{"compound": "AlB2-type TiB2", "space_group": "P6/mmm", "system": "Ga substituting for Ti, 1 in 8", "method": "MS1", "remark": "doubtful: it includes the strain energy of another functional's geometry", "substitution energy [eV]": 5.37}
{"compound": "K4Ta3NbO12", "space_group": "R-3m", "system": "Sr substituting for K (site 1 of 2), 1 in 8", "method": "r2SCAN meta-GGA", "substitution energy [eV]": -2.18}